Task: estimate the r2SCAN meta-GGA result for the recoil ejection of NH2 from the surface of Si(100)-(2×1), with one NH2 and one H on each dimer, and every NH2 on the same side of the row (kick along the outward normal to the group NH2 as a whole, which has 1 N-Si bond to the surface and whose N lies 0.61 Å below the highest atom, 1.18 nm² cell at 0 K) (remark: Bader's method divides the host's own bonds unreliably).
Answer: mean partial charge from Bader analysis on the silicon attached to it before momentum transfer 0.86 e

Task: estimate the ωB97M-V//ωB97X-D3(BJ) result for the gas-phase dissociative ionization e⁻ + SiH3SiH → SiH + SiH3⁺ + 2 e⁻ (remark: not checked against measurements).
Answer: thermodynamic energy threshold E$_{thr}$ at 0 K 10.65 eV

Q: What does r2SCAN meta-GGA give for interstitial Mo in amorphous Zr$_{2}$Al$_{2}$O$_{7}$ (charge state q = +2, lowest-energy site per supercell, averaged over supercells) (remark: a learned potential made the glass)?
A: The net atomic charge of Mo from Bader analysis is 1.54 e and the net spin moment is 2 Bohr magnetons.

Task: estimate the rev-vdW-DF2//r²SCAN+rVV10 result for MoO2Cl2 adsorbed on a full inhibitor layer of acetylacetone (enol) (bound by Hacac → C5H7O2* + ½ H2; 2.7 per nm²) on bare Cu(111) surface (supercell area of 1.48 nm²) (remark: not checked against measurements; the adsorbed precursor is ionized, so this holds only at about one per cell).
Answer: non-dissociative adsorption energy (negative if bound) -0.56 eV

Q: What does r²SCAN+rVV10 give for H/Ni(111) with 28.9 H atoms nm⁻² adsorbed on the originally clean surface (cell area 0.62 nm²) (remark: this method missed its lab check on level shifts)?
A: The work function (WF) is 5.07 eV and the Φ(modified) − Φ(unmodified) is 0.13 eV.

Q: What does r2SCAN meta-GGA give for vanadium at the Si position neighboring H at an interstitial site in 4H-SiC (4H, q = +1, point group C1 (approximately Cs))?
A: The H-C bond distance at the defect site is 1.095 angstrom and the total spin magnetic moment is 1 Bohr magnetons.

Q: What does optB88-vdW//rev-vdW-DF2 give for the reaction cyclo[CH2CHCHCHCHCH]* → C6H6* + H* on Al-terminated γ-TiAl(110) (remark: the same calculation in rev-vdW-DF2 missed its lab check)?
A: The activation barrier relative to the adsorbed reactant is 0.76 eV.

Q: What does r2SCAN meta-GGA give for C at the Si position neighboring an O monovacancy in quartz (SiO$_{2}$) (P3$_{2}$21) (defect charge of -2)?
A: The net Bader charge of one silicon atom located 4.0 Å from the centre of the defect is 3.23 e, the net Bader charge of one oxygen atom located 4.0 Å from the centre of the defect is -1.62 e, the net Bader charge of one oxygen atom located 4.1 Å from the centre of the defect is -1.62 e, the net Bader charge of one oxygen atom located 4.5 Å from the centre of the defect is -1.62 e and the net Bader charge of one oxygen atom located 5.2 Å from the centre of the defect is -1.62 e.

Task: estimate the detailed balance with unit sticking on rev-vdW-DF2 result for atomic F adsorbed on Al/Rh-terminated RhAl(110) (remark: this method missed its lab check on binding energies).
Answer: lg(k$_{des}$/s⁻¹) at T = 200 °C -35.9, lg(k$_{des}$/s⁻¹) at T = 300 °C -27.2 and lg(k$_{des}$/s⁻¹) at T = 400 °C -21.1

Task: estimate the r²SCAN ΔSCF on r²SCAN+rVV10 geometries result for an N atom (bonded to 2 C, and to 2 W of the surface) of intact adsorbed imidazole on pristine W(110) (adsorbed at an areal density of 0.88/nm²) (remark: its lab check passed, but had no case like this).
Answer: nitrogen 1s electron binding energy below the Fermi level after calibration against a single experimental peak 398.57 eV

Q: What does B3LYP-D4/C-PCM give for the first transition state in the aqueous cleavage of the Si-N bond of Si(NHSiH3)(OH)2-NHSiH3 (a cluster model of silicon nitride) by water (helped by H3PO4) (3 further explicit waters, etchant at 1 mol/L, associative path; at this point: Si-O forms)?
A: The distance between the central Si and the leaving N is 1.887 angstrom, the abs(ν$_{imag}$) is 121 cm^-1, the Si···O distance for the bond being formed is 2.319 angstrom and the angle between the forming bond and the leaving-group bond is 177 °.

Q: What does HSE06-D3(BJ)//r²SCAN+rVV10 give for the etch step (*N)2(*NH)SiF + H2O(g) → (*N)2SiF(OH)···*NH2 (H2O adding across the Si-N back bond (to *NH); biaxially strained by -2%) on β-Si3N4(0001) with 6.0 NH2 and 6.0 NH per nm² (1.44 nm² cell)?
A: The computed band gap of the thin slab before the reaction step, including surface states is 4.23 eV, the E$_{HOMO}$ (slab, before reaction, vs. vacuum) is -4.98 eV, the lowest unoccupied orbital energy of the initial slab on the absolute vacuum scale is -0.75 eV, the computed E$_{g}$ of the thin slab at the TS, surface states included is 4.27 eV and the computed E$_{g}$ of the thin slab with adsorbed products, surface states included is 4.15 eV.

Q: What does ωB97X-D3(BJ) give for gaseous SrCp2⁺ (doublet, cation of: bis(cyclopentadienyl)strontium)?
A: The net atomic charge of strontium in the Hirshfeld scheme is 0.83 e, the least positive Hirshfeld charge on one cyclopentadienyl ligand is -0.16 e, the most positive Hirshfeld charge on one cyclopentadienyl ligand is 0.33 e, the Hirshfeld spin population on the Sr atom is 0.03, the lowest Hirshfeld spin population on one cyclopentadienyl ligand is 0.12 and the highest Hirshfeld spin population on one cyclopentadienyl ligand is 0.84.

Q: What does optB88-vdW//rev-vdW-DF2 give for RuH(PF$_{3}$)$_{3}$ on Ru(0001) (remark: the same calculation in rev-vdW-DF2 missed its lab check; some starts fell apart, so it may be short-lived)?
A: The ΔE$_{form}$ (ref. Ru(s), HF(g), PH$_{3}$(g), H$_{2}$(g)) is -8.44 eV.

Task: estimate the optB88-vdW//rev-vdW-DF2 result for SiClI$_{3}$(ads) on TiSi(210) (Si-term., b < c < a) (remark: the same calculation in rev-vdW-DF2 missed its lab check; an adsorbate has partly split; some starts fell apart, so it may be short-lived).
Answer: adsorption energy E$_{ads}$ (negative = bound) -2.46 eV and energy of formation from HCl(g), SiH$_{4}$(g), HI(g) and H$_{2}$(g) -5.29 eV

Task: estimate the rev-vdW-DF2 result for solid Sn(C17H31N2)Cl (C17H31N2 has SMILES CCCCC(=NC1CCCCC1)[N-]C1CCCCC1) (molecular crystal, space group Cmc21, 2 formula units per primitive cell).
Answer: volumetric mass density 1.503 g/cm3, shortest lattice parameter 8.750 angstrom, second largest of the lattice parameters a, b and c 12.282 angstrom and largest lattice constant 17.177 angstrom